First-principles data

We ran ωB97X-D3(BJ) on the product complex of the gas-phase ligand exchange TiBr4 + Zn(C2H5)2 → Ti(C2H5)Br3 + Zn(C2H5)Br (singlet) and found that its Br-Zn Mayer bond order (additional bond between the two reactants) is 0.55 and its total Hirshfeld charge on the first reactant's atoms is -0.25 e.